With PBEsol, we obtain for Sb6O13 [Imm2] an E_form of -1.33 eV per atom. In the lab, Sb6O13 (Fd-3m) shows a formation enthalpy of -2805.8 kJ/mol, or -1.5305 eV/atom (298 K).

With r2SCAN, we obtain for Lu3Ru2Ge3 [Cmcm] an E_form of -0.82 eV per atom.

With r²SCAN+rVV10, we obtain for PtO2 [P-31m] (no spin) an E_form of -0.57 eV per atom. Experiment gives PtO2 (phase not stated) a formation enthalpy of -134 kJ/mol (298 K).

Calculations on BaGa4Te5 [C2/m] with r²SCAN+rVV10 yield an E_form of -0.70 eV per atom.

Calculations on orthorhombic BaZn2As2 with r2SCAN yield an E_form of -0.84 eV per atom.

With r2SCAN, we obtain for LuCuTe2 [P2/m] an E_form of -0.97 eV per atom.

Calculations on Na5Fe4O9 [Imm2] with r²SCAN+U yield an E_form of -1.63 eV per atom.

Calculations on KMnSbO4 [P4/nmm] with r²SCAN+U yield an E_form of -1.82 eV per atom.

With r2SCAN, we obtain for AgMnF3 [Pnma] an E_form of -2.21 eV per atom.

Calculations on rock-salt RbF [Fm-3m] with B3LYP yield an E_form of -2.86 eV per atom. Experiment gives it a formation enthalpy of -549 kJ/mol (298 K).

With rev-vdW-DF2, we obtain for Pd3S4Cl2 [C2/m] an E_form of -0.41 eV per atom.

With r²SCAN+rVV10, we obtain for BaPbP2S6 [P21] an E_form of -0.97 eV per atom.

With PBE, we obtain for RbNi3S4 [P6/mmm] an E_form of -0.57 eV per atom.

Calculations on Hf3CoOs3Si2 [P-62m] with r2SCAN yield an E_form of -0.70 eV per atom.

Calculations on Cs2PtAt6 [Fm-3m] with r²SCAN+rVV10 yield an E_form of -0.80 eV per atom.

Calculations on ZrIrB [Pmma] with r2SCAN yield an E_form of -0.90 eV per atom.

Calculations on Sm5CuBi3 [P63/mcm] with PBEsol yield an E_form of -0.75 eV per atom.

With r²SCAN+U, we obtain for NaFeF4 [C2/c] an E_form of -2.76 eV per atom.

With r²SCAN+rVV10, we obtain for TlAg2EuTe4 [P4mm] an E_form of -0.63 eV per atom.

Calculations on Cr2VS4 [C2/m] with r²SCAN+rVV10 yield an E_form of -1.17 eV per atom.

With r²SCAN+U, we obtain for Cs3Co2Fe2O8 [P1] an E_form of -1.51 eV per atom.

With PBE, we obtain for PbSnS2 [P4/mmm] an E_form of -0.47 eV per atom.

With r2SCAN, we obtain for Zr5AsP [Cc] an E_form of -0.89 eV per atom.

Calculations on CsFeO2 [Cmce] with r²SCAN+U yield an E_form of -1.76 eV per atom.